Computed values

Q: What does r2SCAN on HSE06 geometries give for C(N)–Ti(Al) in aluminium nitride (charge -1, spin 1/2, about Cs symmetry, nucleus: Al with 1 C at 1.89 Å and 3 N at 1.90 to 1.91 Å, 3.14 Å from the atom with the most spin, mean of 2 alike) (remark: the isotropic part lacks core polarization)?
A: The isotropic hyperfine parameter a for ²⁷Al is 7.42 MHz and the axial part b of the aluminum-27 hyperfine interaction (A∥ = A_iso + 2b) is 1.06 MHz.

Task: estimate the DD-PBE0 on HSE06 geometries result for Mo on Al's site in alpha-Al2O3 (R-3c) (charge -1, spin 1, about C3 symmetry, nucleus: Al with 6 O at 1.80 to 1.99 Å, 3.49 Å from the atom with the most spin, mean of 3 alike) (remark: the isotropic part lacks core polarization).
Answer: isotropic hyperfine parameter a for ²⁷Al 8.08 MHz and axial part b of the aluminum-27 hyperfine interaction (A∥ = A_iso + 2b) 0.73 MHz